Computed values

We ran TASK on the V_N + 2H defect close to the Al2O3/Al0.25Ga0.75N(0001) interface (1.5 Å from the Al2O3/Ga-face Al0.25Ga0.75N(0001) interface (interface 1), on the Al0.25Ga0.75N side) (remark: one site in one model; its depth differs with its charge; the same calculation in HSE06 missed its lab check) and found that its transition level above valence band of Al0.25Ga0.75N (+3/+1) is 1.53 eV.
We ran TASK on N3≡Ga• + OH near the polar-face SiO2/Al0.25Ga0.75N interface (0.6 Å inside Al0.25Ga0.75N from interface 1, where its (0001) metal face meets SiO2) (remark: one site in one model; one charge is only metastable; a lower structure may be missing; the passivant also bonds to other atoms; the same calculation in HSE06 missed its lab check) and found that its transition level above valence band of Al0.25Ga0.75N (+2/+1) is -0.57 eV, its transition level above valence band of Al0.25Ga0.75N (+2/0) is -0.68 eV and its transition level above valence band of Al0.25Ga0.75N (+1/0) is -0.79 eV.
When a Mg_Ga substituent at a Ga dangling-bond site with three N back-bonds near the Si3N4/polar-Al0.25Ga0.75N interfaces (0.6 Å inside Al0.25Ga0.75N from interface 1, where its (0001) metal face meets Si3N4) is calculated with HISS (remark: one site in one model; a metastable level in HSE06; the same calculation in HSE06 missed its lab check), the transition level above valence band of Al0.25Ga0.75N (0/-1) is 4.26 eV.